Computed values

When intermetallic MnFe2Ni3 in #38 is calculated with PET-OMat-S (machine-learned potential), the ΔHf is 0.0 eV/atom.
When TaMoS2Se2 in P2/m is calculated with rev-vdW-DF2, the ΔHf is -0.9 eV/atom.
We ran PET-OMat-S (machine-learned potential) on intermetallic SrPdIn in #62 and found that its ΔHf is -0.7 eV/atom.
When the potassium silver vanadium sulfide K2AgVS4 in #70 is calculated with r²SCAN+SOC (remark: doubtful: it includes the strain energy of another functional's geometry), the ΔHf is -1.1 eV/atom.
When TeSeO4 in #46 is calculated with HSE06, the ΔHf is -0.9 eV/atom.
When intermetallic MnCo5Ga6 in #71 is calculated with r2SCAN, the ΔHf is -0.2 eV/atom.
We ran HSE06 on intermetallic Sr8ZnAg in #65 and found that its ΔHf is -0.1 eV/atom.
We ran PBEsol on intermetallic NbPd12Al3 in #123 and found that its ΔHf is -0.6 eV/atom.
We ran r2SCAN on intermetallic Co3Cu in #123 (remark: doubtful: it includes the strain energy of another functional's geometry) and found that its ΔHf is 0.1 eV/atom.
We ran HSE06 on Li4SnSiS6 in P1 and found that its ΔHf is -1.1 eV/atom.
We ran HSE06 on Y4Si3GeO14 in #4 and found that its ΔHf is -3.2 eV/atom.
We ran vdW-DF2 on Sc3Cu in Pnma (remark: doubtful: it includes the strain energy of another functional's geometry) and found that its ΔHf is -0.2 eV/atom.
When intermetallic Ba2Ag6In in #164 is calculated with OFR2, the ΔHf is -0.2 eV/atom.
When the mercury zinc tin antimonide HgZnSn2Sb4 in #82 is calculated with LDA (remark: doubtful: it includes the strain energy of another functional's geometry), the ΔHf is 0.0 eV/atom.
When YFe4As2 in P42/mnm is calculated with MS-PBEl (remark: doubtful: it includes the strain energy of another functional's geometry), the ΔHf is -0.4 eV/atom.
When intermetallic Sr4Ca3Au2 in #12 is calculated with PBEsol, the ΔHf is -0.4 eV/atom.
When Sr4Zn in I4/m is calculated with PET-MAD-S 1.6 (machine-learned potential), the ΔHf is 0.0 eV/atom.
When Zr6MnZn5 in Immm is calculated with PBEsol, the ΔHf is -0.3 eV/atom.
When Au6GeBi2 in #164 is calculated with PET-OMAD-S (machine-learned potential), the ΔHf is 0.0 eV/atom.
We ran PBEsol+D3(BJ) on SiSbS3 in #148 (remark: doubtful: it includes the strain energy of another functional's geometry) and found that its ΔHf is -0.5 eV/atom.
We ran r2SCAN on VCaRbI4Cl2 in #5 and found that its ΔHf is -1.7 eV/atom.
We ran r2SCAN on intermetallic RuCo6Rh2 in #71 (remark: doubtful: it includes the strain energy of another functional's geometry) and found that its ΔHf is 0.3 eV/atom.
We ran rev-vdW-DF2 on La5As4Bi in #139 (remark: doubtful: it includes the strain energy of another functional's geometry) and found that its ΔHf is -1.5 eV/atom.
We ran PET-OMAD-S (machine-learned potential) on Ta3V2C5 in I4/mmm and found that its ΔHf is -0.6 eV/atom.
When intermetallic SrCa5Zn4 in #123 is calculated with r²SCAN+rVV10 (remark: doubtful: it includes the strain energy of another functional's geometry), the ΔHf is -0.2 eV/atom.
When intermetallic MnFeNi5Ga in #38 is calculated with PET-OMat-S (machine-learned potential), the ΔHf is -0.1 eV/atom.
We ran MACE-MPA-0 (machine-learned potential) on Nb6Mo6Pb2SiGe in R3 and found that its ΔHf is 0.0 eV/atom.
When the manganese aluminum gallium germanide Mn4Al3GaGe4 in #107 is calculated with PBEsol, the ΔHf is -0.2 eV/atom.
When intermetallic Ta2Ti2Cu3 in #156 is calculated with r²SCAN+SOC, the ΔHf is 0.0 eV/atom.
We ran r2SCAN on intermetallic CoPdZn2 in #123 and found that its ΔHf is -0.2 eV/atom.
When an ultrathin sheet of ZrHfS2Te2 in #12 (1 layer) is calculated with r²SCAN+SOC (remark: doubtful: it includes the strain energy of another functional's geometry), the ΔHf is -1.4 eV/atom.
When the sodium palladium hydride Na2PdH4 in #139 is calculated with r2SCAN, the ΔHf is -0.3 eV/atom.